Computed values

We ran r2SCAN meta-GGA on the point defect Co_Al (site 3 of 3) in ZrGa2-type TiAl2 (1-in-24 replacement) and found that its substitutional energy is 0.8 eV.

When the point defect Zn_Si (next to 2 Si and 6 Zr) in ZrSi2 (zirconium disilicide) [C2/c] (1-in-20 replacement) is calculated with r2SCAN+rVV10, the substitutional energy is 0.2 eV.

When the point defect W_Hf (14-fold site) in Hf3Ru4Al [R-3m] (1-in-12 replacement) is calculated with PET-MAD-S 1.6 (machine-learned potential), the substitutional energy is 1.6 eV.

When the point defect Ni_Zn (site 4 of 5) in Sr2PtZn7 [C222] (1-in-21 replacement) is calculated with vdW-DF2 (remark: doubtful: it includes the strain energy of another functional's geometry), the substitutional energy is 0.0 eV.

When the point defect Bi_Sn in kesterite CZTSe (1-in-4 replacement) is calculated with SevenNet-l3i5+D3(BJ) (machine-learned potential), the substitutional energy is 0.6 eV.

When the point defect C_N in HfZr2N [R-3m] (1-in-7 replacement) is calculated with DFT (PBEsol), the substitutional energy is 1.9 eV.

When the point defect As_S (site 5 of 5) in ordered Hf0.5Zr0.5S1.25Se0.75 [P3m1] (1-in-15 replacement) is calculated with r2SCAN+D3(BJ)-ATM, the substitutional energy is 3.1 eV.

We ran HSE06 hybrid DFT on the point defect Ta_V (site 4 of 5) in V12AuSi3 [Pmmm] (1-in-24 replacement) (remark: doubtful: it includes the strain energy of another functional's geometry) and found that its substitutional energy is 0.4 eV.

We ran DFT (PBEsol) on As substituting for Bi in Pd3Bi3Sb [R-3] (1 in 12) and found that its substitutional energy is 0.3 eV.

When Zr substituting for Hf (site 1 of 3) in Hf5C4N [C2/m] (1 in 15) is calculated with MACE-MPA-0 (machine-learned potential), the substitutional energy is 0.3 eV.

When the point defect Pb_Ga (site 2 of 3) in In3Ga3S2Te4 [Cm] (1-in-9 replacement) is calculated with HSE06+D3(BJ) (remark: doubtful: it includes the strain energy of another functional's geometry), the substitutional energy is 1.2 eV.

When the point defect S_C in Ta4NbC4 [I4/m] (1-in-16 replacement) is calculated with MACE-MPA-0 (machine-learned potential), the substitutional energy is 1.0 eV.

We ran MACE-MPA-0 (machine-learned potential) on O substituting for N (site 2 of 2) in Ga6N2PAs3 [P1] (1 in 4) and found that its substitutional energy is -2.8 eV.

When In substituting for Cd (site 4 of 7) in Cd7S6Se [P1] (1 in 14) is calculated with PET-OMAD-S (machine-learned potential), the substitutional energy is 0.4 eV.

When the point defect Sn_In (site 1 of 3) in Pt3In2 [P63/mmc] (1-in-16 replacement) is calculated with MS1 (remark: doubtful: it includes the strain energy of another functional's geometry), the substitutional energy is -0.1 eV.

We ran r2SCAN meta-GGA on the point defect Sr_Ba (site 3 of 3) in Ba4Nb2O9 [P63/m] (1-in-8 replacement) and found that its substitutional energy is -0.1 eV.

When the point defect B_C (next to 2 Nb, 3 Ta and 1 Ti) in Ta3Nb2TiC6 [P-1] (1-in-12 replacement) is calculated with r2SCAN+SOC (remark: doubtful: it includes the strain energy of another functional's geometry), the substitutional energy is 0.3 eV.

When P substituting for C (site 2 of 3) in Ti4W4C5 [R3m] (1 in 10) is calculated with r2SCAN+D3(BJ), the substitutional energy is 2.0 eV.

When Re substituting for Mo (site 3 of 4) in Nb3Mo13 [Pm-3m] (1 in 26) is calculated with vdW-DF2 (remark: doubtful: it includes the strain energy of another functional's geometry), the substitutional energy is -0.1 eV.

When the point defect Pb_Sn in Zr5Sn3P [P63/mcm] (1-in-12 replacement) is calculated with HSE06 hybrid DFT, the substitutional energy is 0.7 eV.

When the point defect As_Se in KCuSe [P63/mmc] (1-in-8 replacement) is calculated with HSE06 hybrid DFT (remark: doubtful: it includes the strain energy of another functional's geometry), the substitutional energy is 1.9 eV.

We ran r2SCAN+D3(BJ)-ATM on the point defect Se_Bi (site 2 of 2) in BaBiO3 (barium bismuthate) [R3] (1-in-8 replacement) and found that its substitutional energy is 1.0 eV.

We ran r2SCAN+rVV10 on the point defect Cl_O in anti-ThCr2Si2-type La2BiO2 (1-in-10 replacement) and found that its substitutional energy is 3.1 eV.

When the point defect Br_S (site 2 of 2) in Sc2S3 (scandium(III) sulfide) [Fddd] (1-in-24 replacement) is calculated with r2SCAN meta-GGA, the substitutional energy is 0.4 eV.

When the point defect Ge_Sn in ordered MgSn0.5Si0.5P2 [I-4] (1-in-8 replacement) is calculated with DFT-LDA (remark: doubtful: it includes the strain energy of another functional's geometry), the substitutional energy is 0.0 eV.

We ran DFT (PBEsol) on the point defect Na_Rb in RbCdCO3F [P-6c2] (1-in-6 replacement) and found that its substitutional energy is 0.6 eV.

We ran vdW-DF-C09 on S substituting for O (2-fold site) in BaVO3Cl [Pnma] (1 in 24) (remark: doubtful: it includes the strain energy of another functional's geometry) and found that its substitutional energy is 3.1 eV.

We ran r2SCAN+rVV10 on Al substituting for In (site 1 of 5) in In5GaAs4Sb2 [Pmm2] (1 in 10) and found that its substitutional energy is -0.4 eV.

When the point defect I_Se (site 4 of 7) in ordered TaMoS0.5Se3.5 [Pm] (1-in-14 replacement) is calculated with HSE06+D3(BJ), the substitutional energy is -0.2 eV.

We ran r2SCAN meta-GGA on the point defect Se_Te in Ba2CuTeO6 [I4/mmm] (1-in-4 replacement) and found that its substitutional energy is 2.7 eV.

When the point defect B_O (5-fold site) in Ca5Ir3O12 [P-62m] (1-in-24 replacement) is calculated with DFT (PBEsol), the substitutional energy is 6.4 eV.

We ran r2SCAN meta-GGA on the point defect Ge_Ga in SrIn6Ga2 [P4/mmm] (1-in-8 replacement) and found that its substitutional energy is 0.1 eV.